DFT (r2SCAN) predicts that Cu migration by the vacancy mechanism in hcp Ru in P63/mmc (path: the lowest for long-range travel, on Ru's site, paired with a vacancy of Ru) (remark: the same calculation in PBEsol missed its lab check) has a pressure derivative of the migration barrier, dE_m/dP of 1.7 Å3, a dE_m/dε for in-plane biaxial strain, (001) plane (ε > 0 in tension) of -50 meV/%, a minimum strain derivative of the migration barrier over orientations, uniaxial stress along [100] (tensile strain positive) of -45 meV/% and a highest change in migration barrier per unit tensile strain over all orientations, uniaxial stress along [100] of 33 meV/%.
DFT (r2SCAN) gives interstitial manganese (Mnᵢ) diffusion in Ge (path: the lowest for long-range travel, charge +2) (remark: this method missed its lab check) a pressure derivative of the migration barrier, dE_m/dP of 4.9 Å3, a dE_m/dε for in-plane biaxial strain, (001) plane (ε > 0 in tension) of -28 meV/%, a minimum strain derivative of the migration barrier over orientations, uniaxial stress along [110] (tensile strain positive) of -17 meV/% and a highest change in migration barrier per unit tensile strain over all orientations, uniaxial stress along [110] of -11 meV/%.
DFT-PBEsol predicts that interstitial gold (Auᵢ) diffusion in o-HfO₂ in No. 29 (path: the lowest for long-range travel along one line, charge +3) (remark: a rival form or path lies close; not checked against measurements) has a pressure derivative of the migration barrier, dE_m/dP of 0.9 Å3, a dE_m/dε for in-plane biaxial strain, (001) plane (ε > 0 in tension) of 77 meV/% and a strain coefficient of the migration energy under uniaxial tension along [100] of 53 meV/%.
DFT-PBEsol predicts that interstitial tantalum (Taᵢ) diffusion in Si (path: the lowest for long-range travel, charge +1) (remark: the same calculation in r2SCAN missed its lab check) has a pressure derivative of the migration barrier, dE_m/dP of 12.8 Å3, a dE_m/dε for in-plane biaxial strain, (001) plane (ε > 0 in tension, min. over orientations) of -94 meV/%, a maximum ∂Em/∂ε_biax over orientations, (001) plane, tensile strain positive of -83 meV/%, a minimum strain derivative of the migration barrier over orientations, uniaxial stress along [110] (tensile strain positive) of -82 meV/% and a highest change in migration barrier per unit tensile strain over all orientations, uniaxial stress along [110] of -5 meV/%.
DFT-PBEsol predicts that interstitial bromine (Brᵢ) diffusion in corundum (Al₂O₃) (path: the lowest for long-range travel, charge +1) (remark: a rival form or path lies close; not checked against measurements) has a pressure derivative of the migration barrier, dE_m/dP of -1.1 Å3, a dE_m/dε for in-plane biaxial strain, (001) plane (ε > 0 in tension) of 202 meV/%, a minimum strain derivative of the migration barrier over orientations, uniaxial stress along [100] (tensile strain positive) of 1 meV/% and a highest change in migration barrier per unit tensile strain over all orientations, uniaxial stress along [100] of 205 meV/%.
DFT-PBEsol gives diffusion of the W_Ni-V_Ni complex in MnP-type NiSi (path: the lowest for long-range travel along one line) (remark: a rival form or path lies close; not checked against measurements) a pressure derivative of the migration barrier, dE_m/dP of -4.0 Å3, a dE_m/dε for in-plane biaxial strain, (001) plane (ε > 0 in tension) of -194 meV/% and a strain coefficient of the migration energy under uniaxial tension along [100] of 59 meV/%.
DFT-PBEsol predicts that diffusion of the Ta_Ir-V_Ir complex in Ir (path: the lowest for long-range travel) (remark: a rival form or path lies close; this method missed its lab check) has a pressure derivative of the migration barrier, dE_m/dP of 3.2 Å3, a dE_m/dε for in-plane biaxial strain, (111) plane (ε > 0 in tension, min. over orientations) of -165 meV/%, a maximum ∂Em/∂ε_biax over orientations, (111) plane, tensile strain positive of -64 meV/%, a minimum strain derivative of the migration barrier over orientations, uniaxial stress along [100] (tensile strain positive) of -204 meV/% and a highest change in migration barrier per unit tensile strain over all orientations, uniaxial stress along [100] of 75 meV/%.
DFT-PBEsol gives Ag migration by the vacancy mechanism in hcp Co in P63/mmc (path: the lowest for long-range travel within one plane, on Co's site, paired with a vacancy of Co) (remark: a rival form or path lies close; the same calculation in RPBE missed its lab check) a pressure derivative of the migration barrier, dE_m/dP of 1.7 Å3, a dE_m/dε for in-plane biaxial strain, (001) plane (ε > 0 in tension) of -21 meV/%, a minimum strain derivative of the migration barrier over orientations, uniaxial stress along [100] (tensile strain positive) of -35 meV/% and a highest change in migration barrier per unit tensile strain over all orientations, uniaxial stress along [100] of 52 meV/%.
hybrid DFT (HSE06) predicts that diffusion of the S_N-V_N complex in β-N₄Si₃ (path: the lowest for long-range travel, charge +2) (remark: a rival form or path lies close; not checked against measurements) has a pressure derivative of the migration barrier, dE_m/dP of 2.2 Å3, a dE_m/dε for in-plane biaxial strain, (001) plane (ε > 0 in tension) of -219 meV/%, a minimum strain derivative of the migration barrier over orientations, uniaxial stress along [100] (tensile strain positive) of -251 meV/% and a highest change in migration barrier per unit tensile strain over all orientations, uniaxial stress along [100] of 150 meV/%.
DFT (r2SCAN) predicts that Mg migration by the vacancy mechanism in wurtzite GaN in P63mc (path: the lowest for long-range travel within one plane, on Ga's site, paired with a vacancy of Ga, charge -4) (remark: the pair may not be bound; a rival form or path lies close; not checked against measurements) has a pressure derivative of the migration barrier, dE_m/dP of -2.4 Å3, a dE_m/dε for in-plane biaxial strain, (001) plane (ε > 0 in tension) of 55 meV/%, a minimum strain derivative of the migration barrier over orientations, uniaxial stress along [100] (tensile strain positive) of -52 meV/% and a highest change in migration barrier per unit tensile strain over all orientations, uniaxial stress along [100] of 122 meV/%.
DFT-PBEsol predicts that Sn migration by the interstitial mechanism in monoclinic ZrO2 in P21/c (path: the lowest for long-range travel along one line, charge 0) (remark: a rival form or path lies close; not checked against measurements) has a pressure derivative of the migration barrier, dE_m/dP of 9.0 Å3, a dE_m/dε for in-plane biaxial strain, (001) plane (ε > 0 in tension) of -150 meV/% and a strain coefficient of the migration energy under uniaxial tension along [100] of -60 meV/%.
RPBE gives interstitial fluorine (Fᵢ) diffusion in W (path: the lowest for long-range travel) (remark: the same calculation in PBEsol missed its lab check) a pressure derivative of the migration barrier, dE_m/dP of 0.3 Å3, a dE_m/dε for in-plane biaxial strain, (110) plane (ε > 0 in tension, min. over orientations) of -125 meV/%, a maximum ∂Em/∂ε_biax over orientations, (110) plane, tensile strain positive of 29 meV/%, a minimum strain derivative of the migration barrier over orientations, uniaxial stress along [100] (tensile strain positive) of -62 meV/% and a highest change in migration barrier per unit tensile strain over all orientations, uniaxial stress along [100] of 27 meV/%.
DFT (r2SCAN) predicts that interstitial arsenic (Asᵢ) diffusion in 3C-CSi in No. 216 (path: the lowest for long-range travel, charge +1) (remark: a change of spin could lower the barrier; a rival form or path lies close; not checked against measurements) has a pressure derivative of the migration barrier, dE_m/dP of -6.2 Å3, a dE_m/dε for in-plane biaxial strain, (001) plane (ε > 0 in tension, min. over orientations) of 69 meV/%, a maximum ∂Em/∂ε_biax over orientations, (001) plane, tensile strain positive of 163 meV/%, a minimum strain derivative of the migration barrier over orientations, uniaxial stress along [110] (tensile strain positive) of -51 meV/% and a highest change in migration barrier per unit tensile strain over all orientations, uniaxial stress along [110] of 173 meV/%.
DFT-PBEsol predicts that diffusion of the S_N-V_N complex in rocksalt NZr in No. 225 (path: the lowest for long-range travel) (remark: a rival form or path lies close; not checked against measurements) has a pressure derivative of the migration barrier, dE_m/dP of 3.9 Å3, a dE_m/dε for in-plane biaxial strain, (001) plane (ε > 0 in tension, min. over orientations) of -411 meV/%, a maximum ∂Em/∂ε_biax over orientations, (001) plane, tensile strain positive of 49 meV/%, a minimum strain derivative of the migration barrier over orientations, uniaxial stress along [100] (tensile strain positive) of -172 meV/% and a highest change in migration barrier per unit tensile strain over all orientations, uniaxial stress along [100] of 213 meV/%.
hybrid DFT (HSE06) predicts that diffusion of the Al_Mg-V_Mg complex in MgO (path: the lowest for long-range travel, charge -1) (remark: a rival form or path lies close; not checked against measurements) has a pressure derivative of the migration barrier, dE_m/dP of 6.3 Å3, a dE_m/dε for in-plane biaxial strain, (001) plane (ε > 0 in tension, min. over orientations) of -102 meV/%, a maximum ∂Em/∂ε_biax over orientations, (001) plane, tensile strain positive of -84 meV/%, a minimum strain derivative of the migration barrier over orientations, uniaxial stress along [110] (tensile strain positive) of -103 meV/% and a highest change in migration barrier per unit tensile strain over all orientations, uniaxial stress along [110] of 6 meV/%.
hybrid DFT (HSE06) predicts that diffusion of the C_N-V_N complex in AlN (path: the lowest for long-range travel within one plane, charge 0) (remark: a rival form or path lies close; not checked against measurements) has a pressure derivative of the migration barrier, dE_m/dP of 5.1 Å3, a dE_m/dε for in-plane biaxial strain, (001) plane (ε > 0 in tension) of -29 meV/%, a minimum strain derivative of the migration barrier over orientations, uniaxial stress along [100] (tensile strain positive) of -33 meV/% and a highest change in migration barrier per unit tensile strain over all orientations, uniaxial stress along [100] of 24 meV/%.
DFT-PBEsol predicts that Ge migration by the interstitial mechanism in zinc-blende GaAs in F-43m (path: the lowest for long-range travel, charge +2) (remark: the same calculation in r2SCAN missed its lab check) has a pressure derivative of the migration barrier, dE_m/dP of 7.4 Å3, a dE_m/dε for in-plane biaxial strain, (001) plane (ε > 0 in tension, min. over orientations) of -39 meV/%, a maximum ∂Em/∂ε_biax over orientations, (001) plane, tensile strain positive of -29 meV/%, a minimum strain derivative of the migration barrier over orientations, uniaxial stress along [110] (tensile strain positive) of -54 meV/% and a highest change in migration barrier per unit tensile strain over all orientations, uniaxial stress along [110] of 16 meV/%.
DFT (r2SCAN) gives interstitial iron (Feᵢ) diffusion in beta-Ga₂O₃ (path: the lowest for long-range travel along one line, charge +3) (remark: a rival form or path lies close; not checked against measurements) a pressure derivative of the migration barrier, dE_m/dP of -1.2 Å3.
DFT-PBEsol gives V migration by the vacancy mechanism in Rh in Fm-3m (path: the lowest for long-range travel, on Rh's site, paired with a vacancy of Rh) (remark: a rival form or path lies close; this method missed its lab check) a pressure derivative of the migration barrier, dE_m/dP of 2.6 Å3, a dE_m/dε for in-plane biaxial strain, (111) plane (ε > 0 in tension, min. over orientations) of -101 meV/%, a maximum ∂Em/∂ε_biax over orientations, (111) plane, tensile strain positive of -31 meV/%, a minimum strain derivative of the migration barrier over orientations, uniaxial stress along [100] (tensile strain positive) of -105 meV/% and a highest change in migration barrier per unit tensile strain over all orientations, uniaxial stress along [100] of 25 meV/%.
hybrid DFT (HSE06) gives interstitial carbon (Cᵢ) diffusion in C-type O₃Y₂ (path: the lowest for long-range travel, charge +4) (remark: a rival form or path lies close; not checked against measurements) a pressure derivative of the migration barrier, dE_m/dP of -2.5 Å3, a dE_m/dε for in-plane biaxial strain, (001) plane (ε > 0 in tension, min. over orientations) of -68 meV/%, a maximum ∂Em/∂ε_biax over orientations, (001) plane, tensile strain positive of 79 meV/%, a minimum strain derivative of the migration barrier over orientations, uniaxial stress along [110] (tensile strain positive) of -46 meV/% and a highest change in migration barrier per unit tensile strain over all orientations, uniaxial stress along [110] of 89 meV/%.
DFT-PBEsol gives As migration by the interstitial mechanism in HfZrO4 in Pc (an ordered alloy, path: the lowest for long-range travel along one line, charge -1) (remark: a rival form or path lies close; not checked against measurements) a pressure derivative of the migration barrier, dE_m/dP of -2.6 Å3, a dE_m/dε for in-plane biaxial strain, (001) plane (ε > 0 in tension) of 75 meV/% and a strain coefficient of the migration energy under uniaxial tension along [100] of -16 meV/%.
DFT-PBEsol gives interstitial beryllium (Beᵢ) diffusion in bixbyite In₂O₃ in No. 206 (path: the lowest for long-range travel, charge +2) (remark: a rival form or path lies close; not checked against measurements) a pressure derivative of the migration barrier, dE_m/dP of -5.6 Å3, a dE_m/dε for in-plane biaxial strain, (001) plane (ε > 0 in tension, min. over orientations) of -29 meV/%, a maximum ∂Em/∂ε_biax over orientations, (001) plane, tensile strain positive of 117 meV/%, a minimum strain derivative of the migration barrier over orientations, uniaxial stress along [110] (tensile strain positive) of -37 meV/% and a highest change in migration barrier per unit tensile strain over all orientations, uniaxial stress along [110] of 115 meV/%.
DFT (r2SCAN) predicts that interstitial nitrogen (Nᵢ) diffusion in alpha-Ti in No. 194 (path: the lowest for long-range travel) (remark: the same calculation in PBEsol missed its lab check) has a pressure derivative of the migration barrier, dE_m/dP of 1.2 Å3, a dE_m/dε for in-plane biaxial strain, (001) plane (ε > 0 in tension) of -76 meV/%, a minimum strain derivative of the migration barrier over orientations, uniaxial stress along [100] (tensile strain positive) of -104 meV/% and a highest change in migration barrier per unit tensile strain over all orientations, uniaxial stress along [100] of 16 meV/%.
DFT-PBEsol predicts that interstitial chlorine (Clᵢ) diffusion in rhombohedral AlLaO₃ (path: the lowest for long-range travel, charge +1) (remark: rough, as the host's stress is far from linear; a rival form or path lies close; depends on the cell's size; not checked against measurements) has a pressure derivative of the migration barrier, dE_m/dP of -0.7 Å3, a dE_m/dε for in-plane biaxial strain, (001) plane (ε > 0 in tension) of 217 meV/%, a minimum strain derivative of the migration barrier over orientations, uniaxial stress along [100] (tensile strain positive) of -65 meV/% and a highest change in migration barrier per unit tensile strain over all orientations, uniaxial stress along [100] of 89 meV/%.
hybrid DFT (HSE06) predicts that diffusion of the Ca_Zn-V_Zn complex in OZn (path: the lowest for long-range travel within one plane, charge -2) (remark: a rival form or path lies close; not checked against measurements) has a pressure derivative of the migration barrier, dE_m/dP of 2.2 Å3, a dE_m/dε for in-plane biaxial strain, (001) plane (ε > 0 in tension) of 95 meV/%, a minimum strain derivative of the migration barrier over orientations, uniaxial stress along [100] (tensile strain positive) of 21 meV/% and a highest change in migration barrier per unit tensile strain over all orientations, uniaxial stress along [100] of 36 meV/%.
DFT (r2SCAN) gives diffusion of the Au_Ag-V_Ag complex in Ag (path: the lowest for long-range travel) (remark: a rival form or path lies close; the same calculation in PBEsol missed its lab check) a pressure derivative of the migration barrier, dE_m/dP of 3.4 Å3, a dE_m/dε for in-plane biaxial strain, (111) plane (ε > 0 in tension, min. over orientations) of -25 meV/%, a maximum ∂Em/∂ε_biax over orientations, (111) plane, tensile strain positive of -22 meV/%, a minimum strain derivative of the migration barrier over orientations, uniaxial stress along [100] (tensile strain positive) of -53 meV/% and a highest change in migration barrier per unit tensile strain over all orientations, uniaxial stress along [100] of 22 meV/%.
hybrid DFT (HSE06) predicts that interstitial germanium (Geᵢ) diffusion in GaInO₄Zn in No. 10 (with its cations ordered, path: the lowest for long-range travel along one line, charge +2) (remark: a rival form or path lies close; not checked against measurements) has a pressure derivative of the migration barrier, dE_m/dP of 4.2 Å3, a dE_m/dε for in-plane biaxial strain, (001) plane (ε > 0 in tension) of 15 meV/% and a strain coefficient of the migration energy under uniaxial tension along [100] of -8 meV/%.
RPBE predicts that diffusion of the Cu_Al-V_Al complex in Al (path: the lowest for long-range travel) (remark: a rival form or path lies close; the same calculation in PBEsol missed its lab check) has a pressure derivative of the migration barrier, dE_m/dP of 4.4 Å3, a dE_m/dε for in-plane biaxial strain, (111) plane (ε > 0 in tension, min. over orientations) of -36 meV/%, a maximum ∂Em/∂ε_biax over orientations, (111) plane, tensile strain positive of -9 meV/%, a minimum strain derivative of the migration barrier over orientations, uniaxial stress along [100] (tensile strain positive) of -29 meV/% and a highest change in migration barrier per unit tensile strain over all orientations, uniaxial stress along [100] of 5 meV/%.
hybrid DFT (HSE06) gives Br migration by the interstitial mechanism in zinc-blende SiGe in F-43m (an ordered alloy, path: the lowest for long-range travel, charge -1) (remark: a rival form or path lies close; not checked against measurements) a pressure derivative of the migration barrier, dE_m/dP of 1.2 Å3, a dE_m/dε for in-plane biaxial strain, (001) plane (ε > 0 in tension, min. over orientations) of -39 meV/%, a maximum ∂Em/∂ε_biax over orientations, (001) plane, tensile strain positive of 54 meV/%, a minimum strain derivative of the migration barrier over orientations, uniaxial stress along [110] (tensile strain positive) of -52 meV/% and a highest change in migration barrier per unit tensile strain over all orientations, uniaxial stress along [110] of 85 meV/%.